Calculated properties

CoTi$_2$S$_4$ (C2/m, monoclinic), neutral sulfur vacancy, Wyckoff 4i, x = 0.38, y = 0, z = 0.71, sulfur-rich growth
functional: r²SCAN
defect formation enthalpy ΔH$_f$: 3.27 eV

ordered Sc$_{0.125}$Al$_{0.875}$N (Cm, monoclinic), neutral scandium vacancy, Sc-rich regime
functional: r²SCAN
defect formation enthalpy ΔH$_f$: 9.19 eV

NiGa$_5$ (I4/mcm, tetragonal), neutral gallium vacancy, 4c site (0, 0, 0), under Ga-rich conditions
functional: r²SCAN
defect formation enthalpy ΔH$_f$: 0.42 eV

Ca$_5$Si$_2$N$_6$ (C2/m, monoclinic), neutral silicon vacancy, Wyckoff 4i, x = 0.35, y = 0, z = 0.93, silicon-rich growth
functional: r²SCAN
defect formation enthalpy ΔH$_f$: 7.23 eV

Ti4CN3 (P2/c), neutral N vacancy, site 2f at 0.5 0.87 0.25, N-rich
functional: r²SCAN
defect formation enthalpy ΔH$_f$: 2.90 eV

Sr2NF (Fd-3m), neutral Sr vacancy, Sr-rich
functional: r²SCAN
defect formation enthalpy ΔH$_f$: 4.03 eV

Ta$_3$Zn$_2$N (P4$_1$32, cubic), neutral zinc vacancy, Zn-rich regime
functional: r²SCAN
defect formation enthalpy ΔH$_f$: 2.97 eV

GaMo4Te4Se4 (F-43m), neutral Mo vacancy, Mo-rich
functional: r²SCAN
defect formation enthalpy ΔH$_f$: 2.18 eV